Calculated properties

Crystal  System  Theory  Remark  O 1s binding energy shift in the initial-state approximation, relative to the O mean in the pristine film [eV]  Change in the atom's initial-state O 1s binding energy on introducing the defect [eV]
a-InGaZnO₄ model prepared by cooling at 270 K/ps  O atom (bonded to 1 In and 3 Zn; 3.26 Å from the defect) at interstitial H (charge -1; as H on metal; nearest metals Zn at 1.7 Å, In at 1.8 Å, Ga at 3.0 Å, Zn at 3.0 Å and Ga at 3.5 Å)  DFT (r2SCAN)  not checked against measurements; a learned potential made the glass; usually not the lowest form at this charge; without the cell's charged background, about 0.2 eV higher per unit of positive charge; with the core hole its sign may differ  0.17  0.00